DFT results

Y2Ti4Cu3N3 (C2/c, No. 15); r2SCAN meta-GGA; mean Bader basin volume V_Bader of Y 14.5 Å^3; mean Bader basin volume V_Bader of Ti 10.1 Å^3; mean Bader basin volume V_Bader of Cu 19.6 Å^3; mean Bader basin volume V_Bader of N 12.3 Å^3
BiSn4S7 (Cm); r²SCAN+rVV10; electron occupation of the 6s subshell per bismuth atom 1.9; Bi 6s-band center vs. EF (occupied states) -11.08 eV; electron occupation of the 6p subshell per bismuth atom 2.2; electron occupation of the 5s subshell per tin atom 1.6; Sn 5s-band center vs. EF (occupied states) -6.65 eV; electron occupation of the 5p subshell per tin atom 1.8
Cs2CaMgAs2 (Ibam, No. 72); r²SCAN+rVV10; electron band mass 0.55 mₑ
Na2WF6 (P42/mnm); r²SCAN+U; EFG Vzz (Na) 0.70 ×10²¹ V/m²; (Vxx − Vyy)/Vzz at the Na site 0.45; magnitude of the Na quadrupole coupling constant 1.77 MHz; highest pure quadrupole resonance frequency of sodium 0.914 MHz; EFG Vzz (W) -27.3 ×10²¹ V/m²; (Vxx − Vyy)/Vzz at the W site 0.01
Y4HfIn5 (P4/mmm, No. 123); r2SCAN meta-GGA; calculated SOC-corrected band gap 0.00 eV
C12H13N7O3 (P-1, No. 2); r²SCAN+rVV10; hole effective mass at 8° from [111] 3.9 mₑ; hole effective mass at 16° from [11−1] 11 mₑ; hole effective mass at 18° from the a* axis 17 mₑ
BaCuAsS4 (I-4, No. 82); r²SCAN+rVV10; ΔEf -0.83 eV atom⁻¹
ScNiAl5 (P4/mmm, No. 123); r2SCAN meta-GGA; ħω_p (intraband, unscreened) 5.06 eV; smallest eigenvalue of the unscreened plasma frequency tensor 3.55 eV; position of the lowest plasmon resonance 16.03 eV; solar absorptivity of the opaque material 44 %; visible light transmission (VLT) through a 10 nm film 16 %; width of the hyperbolic region 0.00 eV
Y2Au4AlSi3 (P-4m2, No. 115); r2SCAN meta-GGA; plasma frequency 4.01 eV; √⟨v_F²⟩ 7.08 ×10⁵ m/s; resistivity–mean free path product (ρλ) 22.4 ×10⁻¹⁶ Ω m²; ωp,min 2.99 eV; maximum plasma frequency 4.43 eV; resistivity scaling figure of merit ρλ for the best axis 18.7 ×10⁻¹⁶ Ω m²
Cu6InGa (Pmm2); r2SCAN meta-GGA; reflectivity (450 nm) 40 %; reflectivity (550 nm) 66 %; reflectivity (633 nm) 87 %; reflectivity (650 nm) 88 %
CoRh4Ga3 (Pmmm); r2SCAN meta-GGA; ρλ product along the least favorable axis 38.1 ×10⁻¹⁶ Ω m²
AgInGa2Br8 (P-3, No. 147); r²SCAN+rVV10; electron occupation of the 4d subshell per silver atom 9.9; occupied Ag 4d band centre relative to the VBM -1.94 eV; electron occupation of the 5s subshell per indium atom 2.0; occupied In 5s band centre relative to the VBM -2.44 eV; electron occupation of the 5p subshell per indium atom 0.6; electron occupation of the 4s subshell per gallium atom 1.0